DFT results

| compound | system | functional | remark | initial-state contribution to the O 1s binding energy shift from the average over O atoms in the defect-free film [eV] | initial-state contribution to the O 1s binding energy shift, referenced to the same atom with no defect present [eV] |
|---|---|---|---|---|---|
| amorphous indium gallium oxide with an atomic In:Ga ratio of 1:1 | O atom (bonded to 1 In and 2 Ga; 3.53 Å from the defect) at an O vacancy (charge +2; the missing O was bonded to 2 In and 2 Ga; nearest metals Ga at 2.0 Å, Ga at 2.1 Å, In at 2.4 Å, In at 2.5 Å and Ga at 3.2 Å) | r²SCAN | not checked against measurements; a learned potential made the glass; without the cell's charged background, about 0.2 eV higher per unit of positive charge; with the core hole its sign may differ | -0.08 | 0.17 |
| amorphous form of Ga₂O₃ | O atom (bonded to 3 Ga; 3.73 Å from the defect) at interstitial H (charge -1; as a hydroxyl; nearest metals Ga at 2.5 Å, Ga at 2.5 Å, Ga at 2.7 Å, Ga at 2.9 Å and Ga at 3.1 Å) | r²SCAN | not checked against measurements; a learned potential made the glass; metals trap two of the electrons; without the cell's charged background, about 0.2 eV higher per unit of positive charge; with the core hole its sign may differ | -0.15 | -0.01 |
| amorphous Ga-Zn oxide (Ga:Zn = 5:1) | O atom (bonded to 3 Ga and 1 Zn; to 2 Ga and 1 Zn without the defect; 3.58 Å from the defect) at interstitial H (charge -1; as a hydroxyl; nearest metals Ga at 2.5 Å, Zn at 2.5 Å, Ga at 2.6 Å, Ga at 2.7 Å and Ga at 2.9 Å) | r²SCAN | not checked against measurements; a learned potential made the glass; metals trap two of the electrons; without the cell's charged background, about 0.2 eV higher per unit of positive charge; with the core hole its sign may differ | -0.15 | -0.15 |
| amorphous mixed oxide of indium, gallium and zinc in the atomic proportions 1:1:2 | O atom (neighbours Zn at 1.88 Å (which has 3 O), Zn at 1.99 Å (4 O), In at 2.25 Å (6 O), In at 2.53 Å (5 O); 2.4 Å from the defect) at an O vacancy (charge +2; the missing O was bonded to 1 Ga and 3 Zn; nearest metals Zn at 2.1 Å, Zn at 2.3 Å, Ga at 2.9 Å, Zn at 2.9 Å and Zn at 3.4 Å) | r²SCAN | not checked against measurements; a learned potential made the glass; without the cell's charged background, about 0.2 eV higher per unit of positive charge; with the core hole its sign may differ | 0.69 | 0.69 |
| amorphous In-Ga-Zn oxide (In:Ga:Zn = 1:4:1) | O atom (bonded to 1 In and 2 Ga; 3.73 Å from the defect) at interstitial H (charge -1; as a hydroxyl; nearest metals Ga at 2.4 Å, In at 2.4 Å, Ga at 2.5 Å, Zn at 2.6 Å and Ga at 2.7 Å) | r²SCAN | not checked against measurements; a learned potential made the glass; metals trap two of the electrons, and in HSE06 such forms are almost never as stable as charge +1; without the cell's charged background, about 0.2 eV higher per unit of positive charge; with the core hole its sign may differ | 0.09 | -0.40 |
| amorphous indium zinc oxide with an atomic In:Zn ratio of 1:2 | O atom (bonded to 4 Zn; 2.92 Å from the defect) at interstitial H (charge -1; as H on metal; nearest metals Zn at 1.6 Å, Zn at 1.8 Å, Zn at 2.5 Å, In at 2.9 Å and Zn at 3.3 Å) | r²SCAN | not checked against measurements; a learned potential made the glass; usually not the lowest form at this charge; without the cell's charged background, about 0.2 eV higher per unit of positive charge; with the core hole its sign may differ | 0.23 | 0.16 |
| amorphous mixed oxide of indium, gallium and zinc in the atomic proportions 3:1:1 | O atom (bonded to 3 In and 1 Zn; 3.14 Å from the defect) at interstitial H (charge -1; as H on metal; nearest metals In at 1.9 Å, In at 2.0 Å, Zn at 2.7 Å, Ga at 2.9 Å and In at 3.4 Å) | r²SCAN | not checked against measurements; a learned potential made the glass; usually not the lowest form at this charge; without the cell's charged background, about 0.2 eV higher per unit of positive charge; with the core hole its sign may differ | 0.32 | -0.07 |
| amorphous indium zinc oxide with an atomic In:Zn ratio of 5:1 | O atom (bonded to 4 In; 3.49 Å from the defect) at an O vacancy with one H 2.1 Å away (charge -1; as H on metal; the missing O was bonded to 3 In; the metals nearest to the vacant site are In at 1.7 Å, In at 1.8 Å, In at 2.2 Å, In at 3.6 Å and In at 3.9 Å) | r²SCAN | not checked against measurements; a learned potential made the glass; the structure isn't a minimum in HSE06; metals trap two of the electrons, and in HSE06 such forms are almost never as stable as charge +1; without the cell's charged background, about 0.2 eV higher per unit of positive charge; with the core hole its sign may differ | 0.10 | -0.16 |
| amorphous Ga-Zn oxide (Ga:Zn = 1:1) | O atom (bonded to 1 Ga and 2 Zn; 2.94 Å from the defect) at an O vacancy holding one H (charge -1; as H on metal; the missing O was bonded to 1 Ga and 2 Zn; nearest metals Ga at 1.7 Å, Zn at 2.0 Å, Zn at 2.3 Å, Zn at 2.8 Å and Ga at 3.6 Å) | r²SCAN | not checked against measurements; a learned potential made the glass; it may ionize in a larger cell; metals trap two of the electrons; without the cell's charged background, about 0.2 eV higher per unit of positive charge; with the core hole its sign may differ | -0.38 | -0.05 |
| amorphous indium zinc oxide with an atomic In:Zn ratio of 2:1 | O atom (bonded to 2 In and 2 Zn; 3.29 Å from the defect) at an O vacancy holding one H (charge -1; as H on metal; the missing O was bonded to 2 In and 2 Zn; nearest metals Zn at 1.8 Å, In at 1.8 Å, Zn at 2.3 Å, In at 2.3 Å and Zn at 3.3 Å) | r²SCAN | not checked against measurements; a learned potential made the glass; the structure isn't a minimum in HSE06; it may ionize in a larger cell; metals trap two of the electrons, and in HSE06 such forms are almost never as stable as charge +1; without the cell's charged background, about 0.2 eV higher per unit of positive charge; with the core hole its sign may differ | -0.15 | -0.28 |
| amorphous indium zinc oxide with an atomic In:Zn ratio of 1:3 | O atom (bonded to 2 In and 2 Zn; 3.91 Å from the defect) at an O vacancy with one H 3.9 Å away (charge -1; as H on metal; the missing O was bonded to 1 In and 3 Zn; the metals nearest to the vacant site are Zn at 1.5 Å, Zn at 1.7 Å, Zn at 1.8 Å, Zn at 2.6 Å and Zn at 2.9 Å) | r²SCAN | not checked against measurements; a learned potential made the glass; metals trap two of the electrons, and in HSE06 such forms are almost never as stable as charge +1; without the cell's charged background, about 0.2 eV higher per unit of positive charge; with the core hole its sign may differ | -0.39 | -0.32 |
| amorphous Ga-Zn oxide (Ga:Zn = 2:1) | O atom (bonded to 1 Ga and 2 Zn; 3.33 Å from the defect) at an O vacancy (charge 0; the missing O was bonded to 2 Ga and 1 Zn; nearest metals Ga at 1.4 Å, Ga at 1.7 Å, Zn at 2.1 Å, Ga at 3.5 Å and Ga at 3.8 Å) | r²SCAN | not checked against measurements; a learned potential made the glass; with the core hole its sign may differ | -0.22 | 0.03 |
| amorphous indium gallium oxide with an atomic In:Ga ratio of 3:1 | O atom (bonded to 4 In; 3.34 Å from the defect) at an O vacancy (charge 0; the missing O was bonded to 4 In; nearest metals In at 1.5 Å, In at 2.2 Å, In at 2.2 Å, In at 2.5 Å and In at 3.7 Å) | r²SCAN | not checked against measurements; a learned potential made the glass; with the core hole its sign may differ | 0.02 | 0.13 |
| amorphous mixed oxide of indium, gallium and zinc in the atomic proportions 1:3:6 | O atom (bonded to 1 Ga and 2 Zn; 3.31 Å from the defect) at an O vacancy (charge +2; the missing O was bonded to 1 Ga and 3 Zn; nearest metals Zn at 2.0 Å, Zn at 2.0 Å, Ga at 2.2 Å, Zn at 2.8 Å and Ga at 3.0 Å) | r²SCAN | not checked against measurements; a learned potential made the glass; includes a lasting rearrangement of the glass; without the cell's charged background, about 0.2 eV higher per unit of positive charge; with the core hole its sign may differ | -0.36 | -0.01 |
| amorphous indium zinc oxide with an atomic In:Zn ratio of 1:1 | O atom (bonded to 3 In and 1 Zn; 3.31 Å from the defect) at an O vacancy holding two H (charge 0; as two H on metals; the missing O was bonded to 2 In and 2 Zn; nearest metals Zn at 2.0 Å, In at 2.1 Å, Zn at 2.5 Å, In at 2.7 Å and In at 3.4 Å) | r²SCAN | not checked against measurements; a learned potential made the glass; the structure isn't a minimum in HSE06; with the core hole its sign may differ | 0.17 | 0.02 |
| amorphous mixed oxide of indium, gallium and zinc in the atomic proportions 10:1:1 | O atom (bonded to 3 In; to 4 In without the defect; 2.38 Å from the defect) at an O vacancy holding one H (charge +1; as H on metal; the missing O was bonded to 4 In; nearest metals In at 2.0 Å, In at 2.5 Å, In at 2.6 Å, In at 3.4 Å and In at 4.2 Å) | r²SCAN | not checked against measurements; a learned potential made the glass; without the cell's charged background, about 0.2 eV higher per unit of positive charge; with the core hole its sign may differ | 0.35 | -0.24 |
| amorphous indium gallium oxide with an atomic In:Ga ratio of 1:5 | O atom (bonded to 4 Ga; to 3 Ga without the defect; 4.00 Å from the defect) at an O vacancy with one H 3.2 Å away (charge -1; as H on metal; the missing O was bonded to 3 Ga; the metals nearest to the vacant site are Ga at 1.6 Å, In at 1.8 Å, Ga at 2.1 Å, Ga at 3.1 Å and Ga at 3.4 Å) | r²SCAN | not checked against measurements; a learned potential made the glass; metals trap two of the electrons, and in HSE06 such forms are almost never as stable as charge +1; without the cell's charged background, about 0.2 eV higher per unit of positive charge; with the core hole its sign may differ | 0.41 | 0.51 |
| amorphous mixed oxide of indium, gallium and zinc in the atomic proportions 2:3:1 | O atom (bonded to 1 In and 2 Ga; 2.78 Å from the defect) at interstitial H (charge +1; as a hydroxyl; nearest metals Ga at 2.4 Å, Ga at 2.5 Å, Ga at 2.6 Å, In at 2.8 Å and Zn at 2.8 Å) | r²SCAN | not checked against measurements; a learned potential made the glass; without the cell's charged background, about 0.2 eV higher per unit of positive charge; with the core hole its sign may differ | -0.34 | 0.04 |
| amorphous form of In₂O₃ | O atom (bonded to 4 In; 3.35 Å from the defect) at interstitial H (charge -1; as a hydroxyl; nearest metals In at 2.5 Å, In at 2.6 Å, In at 2.8 Å, In at 2.8 Å and In at 3.0 Å) | r²SCAN | not checked against measurements; a learned potential made the glass; it may ionize in a larger cell; metals trap two of the electrons, and in HSE06 such forms are almost never as stable as charge +1; includes a lasting rearrangement of the glass; without the cell's charged background, about 0.2 eV higher per unit of positive charge; with the core hole its sign may differ | 0.01 | -0.21 |
| amorphous Ga-Zn oxide (Ga:Zn = 1:5) | O atom (bonded to 1 Ga and 2 Zn; 2.99 Å from the defect) at interstitial H (charge +1; as a hydroxyl; nearest metals Ga at 2.4 Å, Zn at 2.4 Å, Zn at 2.5 Å, Ga at 2.6 Å and Zn at 2.7 Å) | r²SCAN | not checked against measurements; a learned potential made the glass; without the cell's charged background, about 0.2 eV higher per unit of positive charge; with the core hole its sign may differ | -0.34 | -0.02 |
| amorphous InGaZnO4 (cooled at 3 K/ps) | O atom (bonded to 1 In, 1 Ga and 1 Zn; 3.60 Å from the defect) at interstitial H (charge -1; as H on metal; nearest metals Zn at 1.6 Å, Ga at 1.7 Å, Zn at 3.0 Å, Ga at 3.2 Å and In at 3.3 Å) | r²SCAN | not checked against measurements; a learned potential made the glass; usually not the lowest form at this charge; without the cell's charged background, about 0.2 eV higher per unit of positive charge; with the core hole its sign may differ | 0.51 | -0.01 |
| amorphous mixed oxide of indium, gallium and zinc in the atomic proportions 3:2:1 | O atom (bonded to 1 In, 2 Ga and 1 Zn; to 2 Ga and 1 Zn without the defect; 3.82 Å from the defect) at an O vacancy (charge +2; the missing O was bonded to 1 In, 2 Ga and 1 Zn; nearest metals Zn at 2.4 Å, Ga at 2.5 Å, In at 2.8 Å, Ga at 2.9 Å and Ga at 3.5 Å) | r²SCAN | not checked against measurements; a learned potential made the glass; without the cell's charged background, about 0.2 eV higher per unit of positive charge; with the core hole its sign may differ | 0.47 | 0.00 |
| amorphous indium zinc oxide with an atomic In:Zn ratio of 1:5 | O atom (bonded to 1 In and 3 Zn; 3.01 Å from the defect) at interstitial H (charge +1; as a hydroxyl; nearest metals Zn at 2.2 Å, Zn at 2.4 Å, Zn at 2.6 Å, Zn at 2.7 Å and In at 2.8 Å) | r²SCAN | not checked against measurements; a learned potential made the glass; without the cell's charged background, about 0.2 eV higher per unit of positive charge; with the core hole its sign may differ | -0.08 | 0.00 |
| amorphous mixed oxide of indium, gallium and zinc in the atomic proportions 5:1:6 | O atom (bonded to 4 In; 3.44 Å from the defect) at an O vacancy with one H 2.5 Å away (charge -1; as H on metal; the missing O was bonded to 3 In; the metals nearest to the vacant site are In at 1.9 Å, In at 2.2 Å, In at 2.4 Å, In at 2.5 Å and Ga at 3.6 Å) | r²SCAN | not checked against measurements; a learned potential made the glass; it may ionize in a larger cell; metals trap two of the electrons, and in HSE06 such forms are almost never as stable as charge +1; includes a lasting rearrangement of the glass; without the cell's charged background, about 0.2 eV higher per unit of positive charge; with the core hole its sign may differ | 0.43 | -0.23 |
| amorphous indium gallium oxide with an atomic In:Ga ratio of 1:2 | O atom (bonded to 1 In and 3 Ga; 3.44 Å from the defect) at an O vacancy (charge 0; the missing O was bonded to 1 In and 2 Ga; nearest metals Ga at 1.6 Å, In at 1.7 Å, Ga at 1.9 Å, Ga at 3.0 Å and Ga at 3.4 Å) | r²SCAN | not checked against measurements; a learned potential made the glass; with the core hole its sign may differ | -0.21 | -0.12 |
| amorphous In-Ga oxide (In:Ga = 2:1) | O atom (bonded to 1 In and 2 Ga; 2.61 Å from the defect) at an O vacancy (charge +2; the missing O was bonded to 4 In; nearest metals In at 2.2 Å, In at 2.4 Å, In at 2.6 Å, In at 2.7 Å and In at 3.5 Å) | r²SCAN | not checked against measurements; a learned potential made the glass; without the cell's charged background, about 0.2 eV higher per unit of positive charge; with the core hole its sign may differ | 0.12 | 0.70 |
| amorphous mixed oxide of indium, gallium and zinc in the atomic proportions 5:1:3 | O atom (bonded to 2 In and 1 Zn; to 3 In and 1 Zn without the defect; 3.88 Å from the defect) at interstitial H (charge +1; as a hydroxyl; nearest metals Zn at 2.4 Å, Ga at 2.4 Å, In at 2.4 Å, In at 2.5 Å and Zn at 2.6 Å) | r²SCAN | not checked against measurements; a learned potential made the glass; without the cell's charged background, about 0.2 eV higher per unit of positive charge; with the core hole its sign may differ | -0.30 | -0.20 |
| amorphous mixed oxide of indium, gallium and zinc in the atomic proportions 1:2:1 | O atom (bonded to 2 In, 1 Ga and 1 Zn; 2.97 Å from the defect) at interstitial H (charge -1; as a hydroxyl; nearest metals Ga at 2.5 Å, In at 2.7 Å, In at 3.0 Å, Ga at 3.1 Å and Zn at 3.1 Å) | r²SCAN | not checked against measurements; a learned potential made the glass; it may ionize in a larger cell; metals trap two of the electrons, and in HSE06 such forms are almost never as stable as charge +1; without the cell's charged background, about 0.2 eV higher per unit of positive charge; with the core hole its sign may differ | -0.32 | -0.13 |